First-principles data

Formula  Space group  System  Functional  Remark  Substitution energy [eV]
rhombohedral Y8CP3S4  R-3m  La replacing Y (next to 1 C, 2 P and 3 S), 1-in-16 replacement  r2SCAN meta-GGA  -  0.27
Ag3AsO4  P-43n  Ti substituting for As, 1 in 4  r2SCAN meta-GGA  -  -3.91
monoclinic TaWMo2Se8  Cm  Bi replacing Mo (site 1 of 2), 1-in-4 replacement  r²SCAN+D3(BJ)  -  4.86
triclinic SnTiO3  P-1  Bi replacing Sn, 1-in-6 replacement  r²SCAN+rVV10  -  1.73
orthorhombic ordered AlAs0.75Sb0.25  Amm2  Sn replacing Sb, 1-in-4 replacement  r²SCAN+D3(BJ)  doubtful: it includes the strain energy of another functional's geometry  1.36
Ru6CoAg  P4/mmm  Au substituting for Ag, 1 in 4  DFT (PBEsol)  -  -0.77
γ-Ti3O5  -  P replacing O (site 1 of 3), 1-in-20 replacement  r2SCAN meta-GGA  -  6.05
Cs2RbInI4  P2/m  Mg substituting for In, 1 in 4  mBEEF  doubtful: it includes the strain energy of another functional's geometry  0.88
rhombohedral In7P3As4  R3  Sn replacing As (site 2 of 2), 1-in-8 replacement  PET-OMat-S (machine-learned potential)  -  1.28
orthorhombic BaSi6  Cmcm  Ga replacing Si (site 2 of 3), 1-in-36 replacement  r²SCAN+SOC  -  -0.58
ilmenite NiTiO3  -  Pt replacing Ni, 1-in-8 replacement  r²SCAN+rVV10  not the ground state; doubtful: it includes the strain energy of another functional's geometry  3.97
monoclinic Sc4AsS2  P21/m  Si replacing As, 1-in-4 replacement  HSE06 hybrid DFT  -  1.15
tetragonal CaScGa  P4/nmm  Ge replacing Ga, 1-in-8 replacement  HSE06 hybrid DFT  doubtful: it includes the strain energy of another functional's geometry  -0.80
orthorhombic Ca5Cu2Cd  Fmmm  Na replacing Ca (9-fold site), 1-in-20 replacement  r2SCAN meta-GGA  -  0.61
orthorhombic Mg2GeSiN4  Pmn21  Fe replacing Si, 1-in-4 replacement  HSE06 hybrid DFT  -  4.63
cubic BaMoO3  -  Se replacing Mo, 1-in-8 replacement  r²SCAN+D3(BJ)  doubtful: the cell's symmetry or starting geometry may have kept it from a lower structure  6.20
monoclinic MgCu2SiS3Se  Cm  As replacing S (site 2 of 2), 1-in-12 replacement  DFT-LDA  doubtful: it includes the strain energy of another functional's geometry  2.23
rhombohedral Nb2V3Al  R-3m  Hf replacing vanadium, 1-in-12 replacement  DFT-LDA  doubtful: it includes the strain energy of another functional's geometry  0.79
monoclinic Y3Fe2Ge7  P2/m  Si replacing Ge (site 4 of 4), 1-in-14 replacement  DFT (PBEsol)  -  -0.19
CaZnAsCl  -  S replacing Cl in a sheet, 1-in-8 replacement  HSE06 hybrid DFT  doubtful: it includes the strain energy of another functional's geometry  2.37
trigonal Zr8Al4CN3  P-3m1  Si replacing Al (site 2 of 2), 1-in-12 replacement  HSE06 hybrid DFT  -  -0.10
monoclinic Ti3Nb3Ge4  C2  Si replacing Ge (site 1 of 3), 1-in-12 replacement  HSE06 hybrid DFT  -  -0.32
Ti3Sn  Pm-3m  Nb substituting for Sn, 1 in 8  HSE06 hybrid DFT  -  1.25
LaCoAl  Pbcm  Rh substituting for Co, 1 in 8  HSE06 hybrid DFT  doubtful: it relaxed to a cell whose proportions differ from the given one's by over 8%  -2.32